First-principles data

| Compound | Method | Result |
|---|---|---|
| B substituting for Si in plane 5 (site 1, 4 Si neighbors) at the a-Ti0.50Si0.50/Si interface, sample 5 | r2SCAN (VASP, relaxed, k points: 4) | segregation energy relative to the bulk -0.61 eV; electron Schottky barrier shift Δφ_Bn 0.870 eV; added volume ΔV from the dopant -10.8 Å³ |
| Ru (11-21) grain boundary with S at interstitial site 1 | r2SCAN (VASP, on a learned potential's structure, cutoff ev: 450, mesh ang: 32, semicore: True) | GB segregation energy E_seg per defect -0.94 eV; interfacial energy of the grain boundary 0.31 J/m2 |